amorphous InGaZnO4 bearing 6.9 OH groups per square nanometer, C atom (in C6H17N2OZr; bonded to 3 H and C; one of 2 alike) of the adsorbed product of the step O-Zr(NEtMe)3* + H2O → O-Zr(NEtMe)2(OH)* + HNEtMe (earlier: Zr(NEtMe)4 binds at O-H and loses NEtMe as HNEtMe), coverage 0.86 per nm²
functional: PBEsol ΔSCF on r2SCAN+rVV10 geometries
remark: not checked against measurements; one small patch, and a learned potential made the glass; the surface is metastable, as it has a lower form; the product may have lower forms
core-level C 1s binding-energy shift (relative to C bonded to 3 H and C in gaseous Zr(NEtMe)4): -0.49 eV

(22-43)[1-100] symmetrical tilt boundary in hexagonal close-packed ruthenium
functional: r2SCAN
remark: this method missed its lab check
GBE: 2.12 J/m^2
excess volume divided by interface area, δV: 0.30 angstrom

amorphous HfO2 surface bearing 6.7 OH groups per nm², reaction C3H7O* → C3H6 + O* + H* at a full inhibitor layer of isopropanol (bound by iPrOH + OH* → C3H7O* + H2O; 5.0 per nm²), 1.19 nm² cell
functional: transition-state theory on optB88-vdW//r2SCAN+rVV10
remark: r2SCAN+rVV10 missed its lab check on layers' densities and losses; a lower path may exist; one patch of a glass that a learned potential made; with estimated vibrations
log10(kf/s⁻¹) at 250 °C: -3.1

amorphous SiO2 with a free OH surface concentration of 1.4 × 10¹⁴ cm⁻², one impact of a neutral 25 eV Ar atom, incident along the normal, on a line that passes 1.52 Å from O 3.6 Å below the top and 1.12 Å from O 6.3 Å below the top, slab at 0 K, depths below the host's highest atom, negative above it
functional: r2SCAN molecular dynamics
remark: one trajectory, not a mean; a learned potential made the glass
projectile depth position (t = 37.5 fs): 2.86 angstrom
projectile depth position (t = 44.3 fs): 3.49 angstrom
projectile depth position (t = 67.5 fs): 5.15 angstrom
projectile depth position (t = 129 fs): 4.09 angstrom
projectile depth position (t = 250.5 fs): 2.02 angstrom
projectile depth position (t = 372 fs): 0.36 angstrom

bare (010) surface of NiSi (space group Pnma, b < a and b < c), Al atom (in C4H10Al; bonded to 2 C, and to 2 Ni of the surface) of reacted AlEt3 (split into C4H10Al (on Ni) and C2H5 (on Si)), coverage 0.89 per nm²
functional: RPBE ΔSCF on r2SCAN+rVV10 geometries
remark: not checked against measurements; the thin slab distorts; the surface is metastable, as it has a lower form; other products may be lower
core-level Al 2p3/2 binding-energy shift (relative to Al bonded to 3 C in gaseous AlEt3, after adding the adsorbate-free surface's work function): -1.47 eV

Si, tellurium-vacancy complex, charge +1, spin 1/2, about Cs symmetry, nucleus: Si with 4 Si at 2.34 to 2.38 Å, 5.94 Å from the atom with the most spin, mean of 2 alike
functional: r2SCAN on HSE06 geometries
remark: the isotropic part lacks core polarization
isotropic part of the ²⁹Si hyperfine tensor: -17.2 MHz
anisotropic part b of the silicon-29 hyperfine interaction (where A∥ = a + 2b): -3.20 MHz

zinc blende Al0.67Sc0.33N with Zn on 18.8% of the cation sites and compensating vacancies on 6.25% of the N sites, stress-free, one quasi-random Al23Sc16Zn9N45 cell
functional: HSE06 on r2SCAN+rVV10 geometries
remark: not checked against measurements
relative energy with respect to the wurtzite phase: 128.9 meV per formula unit